According to LAK on r2SCAN geometries, an O atom (bonded to 2 Ga and 1 Zn; 3.13 Å from the defect) at an O vacancy holding one H (charge +1; as H on metal; the missing O was bonded to 1 Ga and 2 Zn; nearest metals Zn at 1.8 Å, Zn at 2.6 Å, Ga at 3.5 Å, Zn at 3.6 Å and Zn at 3.6 Å) in amorphous InGaZnO4 (remark: such values missed their lab check; a learned potential made the glass; includes a lasting rearrangement of the glass; the sign means little, as η is near 1) has a nuclear quadrupole coupling constant C_Q of ¹⁷O of 3.93 MHz.